Calculated properties

LiScTi2O6 [No. 26], Mg-for-Li substitution (Mg_Li), 1 in 4
functional: HSE
calculated widest DOS gap near the Fermi level EF: 4.408 eV
calculated energy separation between the highest filled and lowest empty states: 0.000 eV
net magnetic moment of the simulation cell (spin only): 1 Bohr magnetons
max. atomic spin moment ms: 0.151 Bohr magnetons

CdHgZn2Se4 [P1], neutral Hg vacancy, 32-atom cell
functional: r²SCAN
remark: doubtful: the moment doesn't fit the electron count, so bands are partly filled on this k-mesh
calculated widest DOS gap near the Fermi level EF: 0.931 eV
calculated energy separation between the highest filled and lowest empty states: 0.000 eV